Computed values

HSE06 hybrid DFT run on AsP7 in P1 finished: calculated Eg^dir = 2.04 eV, ρ_calc = 3.08 g/cm3
r²SCANh run on Cs4TlZr7Ti4Nb7O42 in P1 finished: calculated Eg^dir = 4.66 eV
HSE06 hybrid DFT run on RbTeO3 in C2/c finished: calculated Eg^dir = 1.90 eV
r2SCAN meta-GGA run on LiAl2TaN4 in Pmn21 finished: calculated Eg^dir = 4.03 eV
r²SCANh run on In4GeS4 in Pa-3 finished: calculated Eg^dir = 2.16 eV, calculated band gap including spin-orbit coupling = 2.12 eV, ρ_calc = 4.74 g/cm3, decomposition energy (negative if stable) = -17 meV/atom
HSE06 hybrid DFT run on BiAsTe2S in R3m finished: calculated Eg^dir = 0.94 eV
r²SCANh run on rhombohedral barium cerate finished: calculated Eg^dir = 3.63 eV, calculated band gap including spin-orbit coupling = 3.35 eV, ρ_calc = 6.34 g/cm3, decomposition energy (negative if stable) = -38 meV/atom [experiment: BaCeO3 (Pnma): optical gap = 3.1 eV (powder, onset of absorption edge, air-annealed, optical transmission); BaCeO3 (perovskite, Pnma): band gap = 3.2 eV; BaCeO3 (tetragonal): density = 6.363 g/cm³]
HSE06 hybrid DFT run on Ga4Si3P4N12 in P-43n finished: calculated Eg^dir = 5.65 eV
HSE06 hybrid DFT run on CuInTeS in I212121 finished: calculated Eg^dir = 0.81 eV
HSE06 hybrid DFT run on Pb2Se11 in P21 finished: calculated Eg^dir = 1.64 eV, calculated band gap including spin-orbit coupling = 1.50 eV
HSE06 hybrid DFT run on KBa2SnBiH2(CN2) in P3m1 finished: calculated Eg^dir = 1.41 eV
HSE06 hybrid DFT run on GdAlSiO in R-3m finished: calculated Eg^dir = 0.31 eV